DFT results

* CTaW (P3m1, #156), (11$\bar{2}$0) facet, 9.2 Å thick layer: r2SCAN+rVV10 DOS within ~0.2 eV of E$_{F}$ 0.590 states/eV per atom